First-principles data

Formula & Symmetry & Functional & Mean atomic volume [Å³ per atom] \\
\hline
monoclinic YLuTa$_{2}$O$_{8}$ & #5 & HSE06 & 12.1 \\